First-principles data

PET-OMat-S (machine-learned potential) run on GaHfZn2 [P4/mmm] finished: K0 = 102 GPa
PBEsol run on AlC2InTi6 [P4/mmm] finished: K0 = 161 GPa
GFN1-xTB (tight binding) run on ordered Sn0.2Si0.8C [P3m1] finished: K0 = 200 GPa
LDA run on ordered Si0.5Sn0.5 [Fm-3m] finished: K0 = 74 GPa
GFN1-xTB (tight binding) run on C6Si5Ta [P3m1] finished: K0 = 188 GPa
SevenNet-0 (machine-learned potential) run on Ca2Hg3Si [R-3m] finished: K0 = 43 GPa
SevenNet-l3i5 (machine-learned potential) run on AlC2GeHf4 [P-6m2] finished: K0 = 138 GPa
PBEsol run on CuAu-I-type GaAs0.5Sb0.5 finished: K0 = 60 GPa